Simulation summary

Task: estimate the r²SCAN+rVV10 result for a surface Al atom (bonded to 3 O, and to C of the adsorbate; 0.4 Å above the adsorbate-free surface's top heavy atom) beside intact adsorbed ZnEt2 on bare α-Al2O3(0001) (coverage 0.73 per nm²) (remark: at best metastable, as a reacted form is lower).
Answer: shortest bond length Al-O 1.72 Å, longest bond length Al-O 1.77 Å and bond length Al-C (to the adsorbate) 2.13 Å